Computed values

With rVV10, we obtain for neutral V_Si in MgZnSiO4 (Imma, #74) (supercell size: 28 atoms, reference: pure elements) (remark: doubtful: it includes the strain energy of another functional's geometry) a formation energy of 11.52 eV.
With r2SCAN meta-GGA, we obtain for neutral V_Cl (6-fold site) in Suzuki-type Li6MgCl8 (supercell size: 30 atoms, reference: pure elements) (remark: doubtful: it includes the strain energy of another functional's geometry) a formation energy of 5.05 eV.
With DFT (PBEsol), we obtain for a neutral Ta vacancy in K3Ta2NbO9 (P4/mmm) (30-atom cell, from the pure elements) (remark: doubtful) a formation energy of 18.68 eV.
Calculations on neutral V_Si in TiSiC2 (P3m1, #156) (supercell size: 36 atoms, reference: pure elements) with DFT (PBE) (remark: doubtful: it includes the strain energy of another functional's geometry) yield a formation energy of 4.89 eV.
Calculations on a neutral H interstitial in GaCCl (P-3m1) (24-atom cell, from the pure elements) with DFT-LDA (remark: doubtful: it includes the strain energy of another functional's geometry) yield a formation energy of 0.20 eV.
With PET-MAD-S 1.6 (machine-learned potential), we obtain for neutral V_N in molybdenum mononitride (P6_3/mmc, #194) (Mo-rich limit, 32-atom supercell) a formation energy of 0.41 eV.
With DFT (PBE), we obtain for a neutral La-on-Y antisite (site 1 of 2) in LaY3P4 (I4/mmm) (32-atom cell, from the pure elements) a formation energy of 0.15 eV.
Calculations on a neutral O vacancy in α-quartz SiO2 (P3221) (27-atom cell, O-rich) with DFT-LDA (remark: doubtful: it includes the strain energy of another functional's geometry) yield a formation energy of 5.78 eV.
With WC, we obtain for a neutral Zr vacancy in HfZrO4 (Pban) (24-atom cell, from the pure elements) (remark: doubtful: it includes the strain energy of another functional's geometry) a formation energy of 16.63 eV.
Calculations on neutral V_Si (site 1 of 2) in ordered Ge1.5Si1.5N4 (C2, #5) (supercell size: 28 atoms, reference: pure elements) with PET-OMat-S (machine-learned potential) yield a formation energy of 9.86 eV.
Calculations on neutral V_Mg in Ba2Mg (I4/mcm, #140) (Ba-rich limit, 24-atom supercell) with RPBE (remark: doubtful: it includes the strain energy of another functional's geometry) yield a formation energy of 0.75 eV.
With PET-OMat-S (machine-learned potential), we obtain for neutral V_S in wurtzite cadmium sulfide (S-rich limit, 36-atom supercell) a formation energy of 2.67 eV.